[GGA-PBEsol] Pt3PdGeSi3 (Pm), +1.5% biaxial strain in the (010) plane: average DOS within approximately ±0.2 eV of the Fermi level = 0.259 states/eV per atom, strain energy per atom = 4.518 meV atom⁻¹, mean in-plane normal stress in the tension-positive convention = 2.874 GPa
[GGA-PBE] Sr2CuO3 (Immm): average DOS within approximately ±0.2 eV of the Fermi level = 0.123 states/eV per atom
[LDA] GaBNSb (P3m1): average DOS within approximately ±0.2 eV of the Fermi level = 0.328 states/eV per atom
[optB88-vdW] NbTiSi₄ (F222): average DOS within approximately ±0.2 eV of the Fermi level = 0.260 states/eV per atom
[PW91] HfTaTi2Si4 (Pmmm): average DOS within approximately ±0.2 eV of the Fermi level = 0.557 states/eV per atom
[optB88-vdW] AlB2-type TaB2 (P6/mmm): average DOS within approximately ±0.2 eV of the Fermi level = 0.334 states/eV per atom, mean Fermi speed = 8.676 10⁵ m/s, direction-averaged Drude plasma frequency = 9.026 eV, ab-plane unscreened plasma frequency = 8.918 eV, Drude plasma frequency for light polarized along c = 9.238 eV, (ρλ)_avg over directions = 5.795 10⁻¹⁶ Ω m²
[LDA] YSn3 (Fm-3m): average DOS within approximately ±0.2 eV of the Fermi level = 0.714 states/eV per atom, mean Fermi speed = 6.079 10⁵ m/s
[LDA] CuGaF2Cl2 (P4mm): average DOS within approximately ±0.2 eV of the Fermi level = 0.172 states/eV per atom